Calculated properties

r²SCAN predicts that Ba2Ir3O10 in C2/m has a theoretical density of 8.59 g/cm3, an energy above the convex hull of competing phases of 28 meV atom⁻¹, an atomization energy per atom of 5.08 eV/atom and a Fermi-level density of states of 0.17 per eV per atom.

r²SCAN gives Ge1 Sc2 Te4 in C2/m, #12 a theoretical density of 5.31 g/cm3, an energy above the convex hull of competing phases of 53 meV atom⁻¹ and an atomization energy per atom of 4.00 eV/atom.

r²SCAN predicts that Ba5Nb2O10 in Cmc21 has a theoretical density of 5.88 g/cm3 and an atomization energy per atom of 6.12 eV/atom.

DFT-LDA predicts that Cr2AlC MAX phase in P63/mmc has a theoretical density of 5.65 g/cm3, an energy above the convex hull of competing phases of -46 meV atom⁻¹ and a Fermi-level density of states of 0.70 per eV per atom. In the lab, it shows a density of 5.24 g/cm³ (theoretical (X-ray) density).

r²SCAN+rVV10 gives Cs1 Hg1 Pr1 Te3 in Cmcm, #63 a theoretical density of 6.19 g/cm3 and an energy above the convex hull of competing phases of -29 meV atom⁻¹.

r²SCAN+rVV10 predicts that ordered BeTe$_{0.75}$Se$_{0.25}$ in I$\bar{4}$2m, #121 has a theoretical density of 4.92 g/cm3, an energy above the convex hull of competing phases of 22 meV atom⁻¹ and an atomization energy per atom of 3.78 eV/atom.

r²SCAN predicts that Ca2Pd3Cu in R-3m has a theoretical density of 7.04 g/cm3, an energy above the convex hull of competing phases of -29 meV atom⁻¹, an atomization energy per atom of 4.02 eV/atom and a Fermi-level density of states of 0.36 per eV per atom.

r²SCAN+rVV10 gives Rb2LiPO4 in Cmc21 a theoretical density of 3.73 g/cm3, an energy above the convex hull of competing phases of -23 meV atom⁻¹ and an atomization energy per atom of 4.78 eV/atom.

r²SCAN gives H3 Lu2 in P4$_{2}$/mcm, #132 a theoretical density of 9.34 g/cm3, an energy above the convex hull of competing phases of 30 meV atom⁻¹, an atomization energy per atom of 3.79 eV/atom and a Fermi-level density of states of 0.23 per eV per atom.

r²SCAN gives Ba1 Cu1 Si1 in P2$_{1}$3, #198 a theoretical density of 5.25 g/cm3, an energy above the convex hull of competing phases of 22 meV atom⁻¹, an atomization energy per atom of 3.88 eV/atom and a Fermi-level density of states of 0.45 per eV per atom.

r²SCAN gives Ge7 O32 Pt1 Zr8 in C2, #5 a theoretical density of 6.36 g/cm3, an energy above the convex hull of competing phases of 38 meV atom⁻¹ and an atomization energy per atom of 6.21 eV/atom.

r²SCAN gives LiMg2Ag2 in I4/mmm a theoretical density of 5.02 g/cm3, an energy above the convex hull of competing phases of 44 meV atom⁻¹, an atomization energy per atom of 2.30 eV/atom and a Fermi-level density of states of 0.31 per eV per atom.